{"compound": "tetragonal Sr2CaMg5", "space_group": "I4/mmm", "method": "DFT (r2SCAN)", "interband contribution to ε2 at 3 eV": 4.7, "interband contribution to ε2 at 5 eV": 1.7}